First-principles data

r²SCAN+U gives Mg12Ni23VO36 [#8] a net magnetic moment μ of 0.1 Bohr magnetons per atom.
band alignment in G0W0 (on r²SCAN's bands) predicts that the (10-10) surface of BaBPO5 [P3221] has a G0W0 ionization potential of the most stable surface of 9.13 eV and an EA (G0W0, most stable surface) of 0.12 eV.